[r2SCAN+rVV10] lanthanum hafnium scandium oxide glass (Hf/(La+Hf+Sc) = 0.4, Sc/(La+Hf+Sc) = 0.14) (remark: a learned potential made the glass): high-frequency relative permittivity (ε_∞) = 4.32, zero-frequency dielectric constant = 24.0
[r2SCAN+rVV10] titanium bismuth tantalum lanthanum oxide glass (Bi/(Ti+Bi+Ta+La) = 0.31, Ta/(Ti+Bi+Ta+La) = 0.24, La/(Ti+Bi+Ta+La) = 0.12) (remark: a learned potential made the glass; this method failed its lab check; its conductivities tend to be low): vibrational thermal conductivity at 100 K in the Allen–Feldman model = 0.341 W/(m K), vibrational thermal conductivity at 150 K in the Allen–Feldman model = 0.477 W/(m K), vibrational thermal conductivity at 200 K in the Allen–Feldman model = 0.578 W/(m K), vibrational thermal conductivity at 250 K in the Allen–Feldman model = 0.651 W/(m K), vibrational thermal conductivity at 400 K in the Allen–Feldman model = 0.769 W/(m K), vibrational thermal conductivity at 500 K in the Allen–Feldman model = 0.806 W/(m K)
[r2SCAN] non-crystalline Cu-La-Mg (23 at.% La and 13 at.% Mg, balance Cu) (remark: a learned potential made the glass; not converged): thermoelectric power at room temperature = -2.1 uV/K
[r2SCAN+rVV10] SiMgON glass (26.1 at.% Si, 17.4 at.% Mg, 30.5 at.% O and 26 at.% N) (remark: a learned potential made the glass): harmonic lattice specific heat C_V at 500 K = 1.01 J g⁻¹ K⁻¹, harmonic lattice specific heat C_V at 600 K = 1.07 J g⁻¹ K⁻¹
[r2SCAN] HfO₂ glass, point defect Ge_Hf, mean over sites, Fermi level at the valence band's top, against Ge and hcp Hf (remark: the same calculation in HSE06 failed its lab check; a learned potential made the glass): formation energy in charge state +1 = 6.47 eV, formation energy in charge state 0 = 6.70 eV, formation energy in charge state -1 = 9.78 eV, formation energy in charge state -2 = 11.89 eV
[r2SCAN] non-crystalline Mg-B-Ti-Zr (21 at.% B, 21 at.% Ti and 18 at.% Zr, balance Mg) (remark: a learned potential made the glass; the alloy has partly unmixed; not converged): thermoelectric power at room temperature = 1.0 uV/K
[r2SCAN+rVV10] silicon phosphorus titanium oxide glass (P/(Si+P+Ti) = 0.3, Ti/(Si+P+Ti) = 0.16) (remark: a learned potential made the glass; this method failed its lab check; its conductivities tend to be low): diffuson thermal conductivity (Allen-Feldman) at room temperature = 0.803 W/(m K), thermal diffusivity at room temperature = 0.452 mm²/s
[r2SCAN+rVV10] silicon calcium oxide glass (Ca/(Si+Ca) = 0.34) (remark: a learned potential made the glass): Cahill–Pohl κ_min at room temperature = 1.0 W/(m K), high-temperature limit of the Cahill-Pohl minimum thermal conductivity = 1.2 W/(m K), v_L = 5.54 km s⁻¹, transverse elastic wave velocity = 3.21 km s⁻¹